Computed values

2H-VSe2 (P63/mmc), 2D sheet, 1 ML
functional: HSE06+D3(BJ)
electron affinity χ: 5.4 eV

BaGeP2 (I-42d), (110) slab, film thickness 20.3 Å
functional: r2SCAN
electron affinity χ: 2.9 eV

CaWO4 (I41/a), (101) slab, film thickness 9.5 Å
functional: HSE06
electron affinity χ: 1.2 eV

Cs2SrSn2Se4 (C2/m), (010) surface, 6.3 Å film
functional: r2SCAN
remark: doubtful: the cells may differ in a second way, such as a distortion that only some of them made, so their differences needn't come from the stated change
electron affinity χ: 2.5 eV

MgMn2O8, W substituting for Mn in a sheet, 1 in 6
functional: HISS
remark: doubtful
electron affinity χ: 7.7 eV

GeS2 (Fdd2), (100) surface, 6.4 Å film
functional: r2SCAN
electron affinity χ: 4.2 eV

YBiV2O8 (I-4m2), (100) slab, film thickness 3.6 Å
functional: HSE12+SOC
electron affinity χ: 3.5 eV

NiCuF6 (R-3), (11-20) surface, 4.9 Å film
functional: HSE06
electron affinity χ: 8.3 eV

α-MgCl2, 2D sheet, 4L
functional: rSCAN
electron affinity χ: 2.0 eV

In5AsSb4 (I-4), (100) slab, film thickness 15.2 Å
functional: HSE06
electron affinity χ: 3.4 eV

Li2O (P42/mnm), (110) surface, 12.1 Å film
functional: HSE06
electron affinity χ: 0.8 eV

Mg2Cd2S3Te (P3m1), (11-20) slab, film thickness 8.4 Å
functional: LDA
electron affinity χ: 3.9 eV

ScTeI (Pmmn), sheet, 3 layers
functional: mTASK
electron affinity χ: 3.8 eV

Sb2Se3, 2D sheet
functional: HISS
electron affinity χ: 3.7 eV

Na2HgSnSe4 (I-4), (100) surface, 13.5 Å film
functional: HSE06
electron affinity χ: 3.9 eV

In4GaP4As (Imm2), (010) slab, film thickness 6.2 Å
functional: HSE06
electron affinity χ: 4.6 eV